* Sn3ZnO4 (space group Amm2), -3% biaxial strain in the (001) plane, other dimensions held: r²SCAN0 calculated smallest direct gap 3.454 eV